Compound & Space group & Theory & Calculated functional's gap in the half-Heusler form [eV] \\
\hline
tetragonal KMgAs & #129 & the relaxation of a second structure type (r2SCAN+rVV10) & 1.07 \\